Simulation summary

We ran r²SCAN+rVV10 on AlHMe2 adsorbed on Si(100)-(2×1), with one H on each dimer atom (coverage 0.85 per nm², reacted: 1 of its H on 1 Si, its Al on 1 Si, inserted into a surface bond, and in the surface 1 Si-Si bond opened) (remark: not checked against measurements; counts from the monomer, though the vapour can be largely dimers; other products may be lower) and found that its reactive adsorption energy from the gas (negative if exothermic) is -0.83 eV.
We ran scalar-relativistic CCSD(T) on an isolated pair of neutral Ge and Ta atoms (lowest electronic state found, classical scattering by the repulsive part of the potential, by centre-of-mass energy) (remark: not checked against measurements) and found that its σMT(E = 100 eV) is 4.57 Å².
When the reaction TaF5* → TaF4* + F* on Al-terminated Al3Ta(110) is calculated with rev-vdW-DF2 (remark: this method puts whole depositions too far uphill), the reaction energy with each species adsorbed separately is -0.12 eV.
When cyclic C(CH2CH3)CH2CH2CH2CH adsorbed on the Ir(111) surface is calculated with r²SCAN+rVV10//rev-vdW-DF2 (remark: the same calculation in rev-vdW-DF2 missed its lab check on binding energies), the harmonic free energy of adsorption at 10 Pa and 200 °C is -0.45 eV, the harmonic free energy of adsorption at 10 Pa and 300 °C is -0.15 eV and the harmonic free energy of adsorption at 10 Pa and 400 °C is 0.15 eV.
When H_i in copper(I) oxide (Cu2O) (Pn-3m, #224) is calculated with DFT-HSE06, the q_max (stable charge states) is 1 e and the lower end of the stable charge-state range is -1 e.
When the gas-phase ligand exchange TiCpCl3 + AlH3 → TiHCpCl2 + AlH2Cl is calculated with ωB97X-D3(BJ), the TS entropy at 298 K and 1 bar relative to separated reactants (singlet pathway, step 2 of 2) is -170.2 J/(mol K) and the ΔE_ZPE (separated reactants → transition state of singlet step 2 of 2) is 11.1 kJ mol⁻¹.
We ran r²SCAN-D4//ωB97X-D3(BJ) on the gas-phase abstraction Ru(C6H6)(chd) + CH3 → Ru(cyclo[CH2CHCHCHCHCH])(C6H6) + CH4 (chd: 1,3-cyclohexadiene) (remark: the same calculation in ωB97M-V missed its lab check on activation energies) and found that its H(TS) − H(separated reactants) at 298 K on the doublet (S = 1/2) surface is 18.0 kJ mol⁻¹.
We ran DFT-r2SCAN on an O atom (bonded to 1 In, 2 Ga and 1 Zn; 2.68 Å from the defect) at an O vacancy holding two H (charge +2; as one H on metal and a hydroxyl; the missing O was bonded to 2 In and 2 Zn; nearest metals Zn at 1.7 Å, Zn at 1.9 Å, In at 2.9 Å, In at 3.4 Å and Ga at 3.5 Å) in non-crystalline InGaZnO4 formed by cooling at 270 kelvin per picosecond (remark: such values missed their lab check; a learned potential made the glass; includes a lasting rearrangement of the glass) and found that its C_Q(¹⁷O) is 2.86 MHz and its EFG asymmetry parameter η is 0.44.
We ran DFT-HSE06 on an O-vacancy defect near the Hf0.5Zr0.5O2(100) (orthorhombic)/SiO2 (amorphous) interface (site in the amorphous SiO2 film, 3.0 Å off interface 1, CN = 2 (Si)) (remark: one site in one model) and found that its net spin magnetic moment in charge state +1 is 1 μB, its minimum Si–Si distance across the vacancy (q = +1) is 3.70 angstrom and its Hirshfeld spin population of the most spin-polarized atom, Si, charge state +1 is 0.67 μB.
We ran r²SCAN-D4//PBE0-D3(BJ) on the gas-phase reaction [SnI4]2 → 2 SnI4 (remark: the dimer is a loose pair) and found that its dissociation enthalpy at 298 K is 11.7 kJ mol⁻¹.
When an ordered alloy formed by replacing 1 out of every 16 C atoms with Sn in carbon (C) (Fd-3m, #227) (charge-neutral C15Sn cell with F-43m symmetry, under [111] uniaxial tensile stress, remaining stresses zero) is calculated with DFT-r2SCAN, the energy relative to the unstrained structure at 1% tensile strain is 1.2 meV/atom, the energy relative to the unstrained structure at 2.5% tensile strain is 6.8 meV/atom, the energy relative to the unstrained structure at 3.8% tensile strain is 14.0 meV/atom, the energy relative to the unstrained structure at 4.4% tensile strain is 18.1 meV/atom, the energy relative to the unstrained structure at 5% tensile strain is 22.4 meV/atom and the energy relative to the unstrained structure at 5.6% tensile strain is 26.7 meV/atom.
When one K atom on free-standing graphene with a four-atom vacancy (one C plus its three nearest neighbours removed) whose 6 rim atoms each carry one H is calculated with HSE06+rVV10 on r²SCAN+rVV10 geometries (remark: not checked against measurements), the permeation barrier across the sheet, referenced to the landing site is 1.53 eV.